Computed values

Compound, Symmetry, System, Functional, Remark, Result
Cu₂YLaO₄, "P3̄m1, No. 164", "N atom occupying an O lattice site (NO) (site 2 of 2), sublattice concentration 1/16", DFT-PBEsol, -, total spin moment ms of the cell 1 μB; largest local magnetic moment (spin contribution) 0.291 μB
TaWS4, P-6m2, "neutral W vacancy, 24-atom cell, from the pure elements", LAK, doubtful: it includes the strain energy of another functional's geometry, E_form 6.09 eV
Mg₂SrBaSi₂, "P4mm, No. 99", "Sb atom occupying a Si lattice site (SbSi) (site 2 of 2), sublattice concentration 1/16", MACE-MPA-0 (machine-learned potential), -, substitutional energy -1.16 eV
BiPt₁₂Mg₃, "P4/mmm, No. 123", "neutral Pt monovacancy (VPt) (site 5 of 5), supercell size: 32 atoms", DFT (r2SCAN), -, average nearest-neighbor outward relaxation at the defect site -0.034 Å; largest displacement of a host atom 0.244 Å
BiLaTe, "Pnma, No. 62", "(100) slab, 12.0 Å thick layer", DFT (r2SCAN), -, computed Eg 0.00 eV
Rh4Zn3Sb, I4/mmm, "Cd substituting for Sb, 1 in 4", r2SCAN+rVV10, -, DOS within ~0.4 eV of EF 0.297 states/eV per atom
ZnSr₂NAs, "P2₁/m, No. 11", -, DFT-PBEsol, -, formation enthalpy -0.87 eV per atom
CaBaLi₂P₂, "C2/m, No. 12", -, DD-PBE0, -, computed Eg 1.19 eV
Al₃Mo₄, "I4/mmm, No. 139", "Pb atom occupying an Al lattice site (PbAl) (next to 8 Al and 6 Mo), sublattice concentration 1/15", DFT (r2SCAN), -, a 3.249 Å; unit cell dimension c 20.61 Å; average of the 14 shortest interatomic distances from the doping site 2.987 Å; volume change per atom 1.607 %
4Hb-TaS2, P63/mmc, "Cd substituting for Ta (site 2 of 2), 1 in 12", HSE06+D3(BJ), -, DOS within ~0.4 eV of EF 0.360 states/eV per atom
Ba₂Te₂SeS₃, "Amm2, No. 38", -, DFT (r2SCAN), -, mean atomic volume 29.4 Å3/atom
Bi₃Ga₃Zr₁₀, "P6̄2m, No. 189", "neutral Zr monovacancy (VZr) (next to 2 Bi, 3 Ga and 10 Zr), supercell size: 32 atoms", r2SCAN+SOC, -, DOS within ~0.4 eV of EF 0.609 states/eV per atom
calcium titanate-type Al₂MgO₄, -, "Ag atom occupying a Mg lattice site (AgMg), sublattice concentration 1/10", DFT (r2SCAN), -, total spin moment ms of the cell 1 μB; largest local magnetic moment (spin contribution) 0.452 μB
IrLiRb₂H₆, "P3̄m1, No. 164", "(112̄0) slab, 11.8 Å thick layer", hybrid DFT (HSE06), -, electron affinity 1.51 eV
rutile MoO₂, "P4₂/mnm, No. 136", "(110) slab, 13.1 Å thick layer", hybrid DFT (HSE06), -, DOS within ~0.2 eV of EF 0.108 states/eV per atom; spin polarization near EF 100 %; largest local magnetic moment (spin contribution) 1.489 μB
HfRaO₃, "Pm3̄m, No. 221", "neutral Ra on the Hf site (RaHf), 35-atom supercell, referenced to the pure elements", DFT (r2SCAN), -, E_form 12.12 eV